crystal, symmetry, method, result
Ba2InO3Br, P4/nmm, r²SCAN, "Pugh's ductility index (B/G) 1.72; longitudinal sound velocity 4.06 km s⁻¹; transverse elastic wave velocity v_t 2.32 km s⁻¹; Debye velocity 2.58 km s⁻¹; θ_D 282 K; κ_L,min 0.65 W/m·K"
Ca4ScSn3, I4/mcm, r²SCAN, G 21.8 GPa; tensile modulus 55.5 GPa; Poisson's ratio (μ) 0.27; theoretical density 3.99 g/cc; bulk modulus 39.7 GPa; universal anisotropy index A^U 0.91
YMgAl4, P-3m1, r²SCAN, width of the hyperbolic frequency range 0.00 eV; average interband contribution to Im(ε) in the 800–2500 nm range 67
Na4Ca2TiP4, Cc, r²SCAN, mean Na Bader volume 10.7 Å³; mean Ca Bader volume 14.8 Å³; mean Ti Bader volume 10.8 Å³; mean P Bader volume 44.1 Å³
Yb2Co3O8, C2, r2SCAN+U, magnetic polarization J 0.25 T
C4H16N2O8S2Zn, C2/m, r2SCAN+rVV10 shifted to the HSE06 gap, photon energy hν at the 1 per micron onset of direct absorption 7.28 eV; theoretical absorption onset relative to the band gap 0.45 eV; photon energy hν at the 10 per micron onset of direct absorption 8.56 eV; direct absorption coefficient at 589 nm 0.00 per μm; theoretical maximum power conversion efficiency of a 0.5 μm thick solar cell from direct absorption 0.0 %
SrCu4TiO(PO4)4, P42_12, r2SCAN shifted to the HSE06 gap, photon energy hν at the 1 per micron onset of direct absorption 4.28 eV; theoretical absorption onset relative to the band gap 0.04 eV; photon energy hν at the 10 per micron onset of direct absorption 4.39 eV; direct absorption coefficient at 589 nm 0.00 per μm; theoretical maximum power conversion efficiency of a 0.5 μm thick solar cell from direct absorption 0.0 %
CsPdH3, P6_3/mmc, r²SCAN, PDOS(E_F) of palladium 4d orbitals per eV per atom of Pd 0.10; PDOS(E_F) of hydrogen 1s orbitals per eV per atom of H 0.058